{"formula": "Ta2Co", "sg": "I4/mcm", "case": "(110) surface, no spin", "xc": "r2SCAN", "E_surf [J m⁻²]": 3.01}
{"formula": "cubic Th-Mg compound ThMg₂", "sg": "Fd3̄m", "xc": "r2SCAN", "mass per unit volume [g/cm^3]": 5.95, "cohesive energy [eV/atom]": 3.12, "density of states at the Fermi level [per eV per atom]": 0.842}
{"formula": "tetragonal Y-Ir-Au compound Y₂IrAu₂", "sg": "I4/mmm", "case": "(001) slab", "xc": "r²SCAN+rVV10", "E_surf [J m⁻²]": 1.47}
{"formula": "tetragonal cesium copper sulfide (CsCu₂S₂)", "sg": "I4/mmm", "case": "(101) slab", "xc": "PBE", "vacuum work function [eV]": 4.43}